Relaxed structures from a DFT study of the gas-phase ligand exchange Sc(C2H5)2Br + Zn(C2H5)2 → Sc(C2H5)3 + Zn(C2H5)Br

They can include metastable forms and fragments. Learned potentials proposed many of the starting structures.

A free molecule (1 Br, 4 C, 10 H and 1 Sc atoms, singlet), relaxed in ωB97X-D3(BJ):
16
pbc="F F F"
Sc -0.495 0.643 -0.084
Br -2.046 2.57 -0.35
C 1.17 0.275 -1.374
H 1.887 -0.475 -1
H 1.715 1.083 -1.881
C 0.117 -0.366 -2.288
H 0.461 -1.232 -2.874
H -0.33 0.36 -2.987
H -0.757 -0.813 -1.722
C -0.717 -0.837 1.443
H -0.117 -1.75 1.289
H -1.694 -1.108 1.869
C 0.026 0.18 2.318
H 0.736 0.842 1.734
H -0.66 0.874 2.832
H 0.703 -0.247 3.074

A free molecule (6 C, 15 H and 1 Sc atoms, singlet), relaxed in ωB97X-D3(BJ):
22
pbc="F F F"
Sc 0.193 -0.108 0.08
C -0.736 0.642 1.892
H -1.749 0.373 2.226
H -0.579 1.72 2.073
C 0.332 -0.194 2.614
H -0.013 -1.221 2.819
H 1.286 -0.314 2.021
H 0.709 0.225 3.562
C -0.444 -2.044 -0.669
H 0.135 -2.661 -1.373
H -0.854 -2.701 0.119
C -1.569 -1.274 -1.375
H -1.836 -0.304 -0.862
H -1.303 -0.997 -2.409
H -2.546 -1.784 -1.414
C 1.853 1.043 -0.715
H 2.274 1.798 -0.029
H 2.673 0.595 -1.296
C 0.792 1.669 -1.63
H 0.969 2.715 -1.931
H 0.64 1.086 -2.556
H -0.228 1.737 -1.149

The reactants' complex (1 Br, 8 C, 20 H, 1 Sc and 1 Zn atoms, singlet), relaxed in ωB97X-D3(BJ):
31
pbc="F F F"
Sc 0.958 0.427 -0.327
Br -0.292 0.335 -2.519
C 2.913 1.334 -0.043
H 3.448 1.433 0.914
H 2.939 2.32 -0.544
C 3.549 0.261 -0.942
H 3.833 -0.64 -0.373
H 4.445 0.592 -1.493
H 2.863 -0.089 -1.754
C 0.68 -1.776 0.109
H 1.371 -1.923 -0.75
H 0.14 -2.732 0.17
C 1.464 -1.54 1.407
H 1.916 -0.522 1.503
H 0.808 -1.646 2.284
H 2.323 -2.22 1.532
Zn -1.296 -0.869 -0.158
C -0.776 1.039 0.94
H -1.806 0.924 1.308
H -0.136 0.958 1.845
C -0.61 2.428 0.309
H -1.399 2.62 -0.431
H -0.601 3.243 1.05
H 0.351 2.58 -0.243
C -3.145 -1.527 -0.325
H -3.458 -2.022 0.612
H -3.185 -2.312 -1.101
C -4.129 -0.4 -0.675
H -4.14 0.389 0.098
H -5.17 -0.756 -0.78
H -3.859 0.092 -1.625
